Computed values

Task: estimate the PBEsol on HSE06 geometries result for a substitutional Te impurity at the O site (TeO) in monoclinic hafnium oxide (P2$_1$/c) (charge -1, spin 1/2, on the O site with 3 Hf at a mean 2.08 Å, about C1 symmetry, nucleus: Hf with 7 O at 2.05 to 2.24 Å, 3.45 Å from the atom with the most spin) (remark: hardly checked against measurements for such a metal; the orbital term is left out, and may be large; the isotropic part lacks core polarization).
Answer: isotropic ¹⁷⁷Hf hyperfine coupling a 7.01 MHz and axial ¹⁷⁷Hf hyperfine coupling b (A∥ = a + 2b) -0.36 MHz